Calculated properties

r2SCAN+rVV10 predicts that TiSiTe (P4/nmm, #129) has a volume of 20.1 Å³/atom.